First-principles data

Calculations on SnSi7 (P-43m) with PET-MAD-S 1.6 (machine-learned potential) yield a ΔE_mix vs. Fd3̄m Si and Fd3̄m Sn of 81.92 meV atom⁻¹.